MACE-MPA-0 (machine-learned potential) gives FeCaOS (space group Cmc2_1, #36) (remark: doubtful: it relaxed to a cell whose proportions differ from the given one's by over 8%) a Debye temperature (elastic) of 338.8 K.

PBEsol predicts that Ta4WMoCu2 (space group Amm2) has a Debye temperature (elastic) of 302.6 K.

rev-vdW-DF2 predicts that PdSrTe (space group P-6m2, #187) has a Debye temperature (elastic) of 203.3 K.

PBEsol predicts that ScKS2 (space group P-3m1, #164) has a Debye temperature (elastic) of 394.1 K.